hydrogenated a-SiCN containing 39 atom % H (Si₃₆N₂₂C₂₈H₅₄ supercell), reaction Si-CH3 + HBr → Si-Br + CH4 of one molecule with one Si-CH3 bond, before reaction, with the molecule adjacent to one 1.87 Å bond selected for low transition-state energy, the Si under attack bound to 1 N and 3 C, the leaving C to 3 H and 1 Si at 111°, 111° and 112° from the bond
functional: r2SCAN+rVV10
remark: the glass is a bond-switching model
Si(attacked)–C(leaving) distance: 1.88 Å
Si···Br separation of the attacked centre and the guest molecule's Br: 4.31 Å
distance between the attacking molecule's bromine and the transferring hydrogen: 1.43 Å
leaving C–transferred H separation: 2.64 Å